Simulation summary

Within PBEsol, CoAl4As4Se (space group R3m) is found to have a formation energy of -0.3 eV/atom.
Ta2Co3Ni (space group R-3m) was studied in PBEsol, where its formation energy equals -0.3 eV/atom.
Within PBEsol, Sr₂NiCu (space group R3m) is found to have a formation energy of -0.1 eV/atom.
Within r²SCAN+rVV10, LiPbBr₃ (space group P2₁/m) is found to have a formation energy of -1.5 eV/atom.
Al₅N₂As₂Sb (space group R3m) was studied in PBEsol, where its formation energy equals -0.3 eV/atom.
ordered Ta₀.₂₅Nb₀.₇₅N (space group Cmm2) was studied in r2SCAN, where its formation energy equals -1.3 eV/atom.
Within PBEsol, Pb3Ge2Si (space group Imm2) is found to have a formation energy of 0.3 eV/atom.
BaHgAsH (space group P4/nmm) was studied in r2SCAN, where its formation energy equals -0.6 eV/atom.